Simulation summary

With LAK with a full core hole on r2SCAN geometries, we obtain for the mean spectrum of 8 random O atoms in amorphous 3:2:1 indium-gallium-zinc oxide (defect-free, quenched sample 5, 1 eV broadening, energy scale calibrated to ZnO's measured peak) (remark: not checked against measurements; a learned potential made the glass) a peak cross-section of the O K-edge absorption (the only peak) of 0.93 Mb.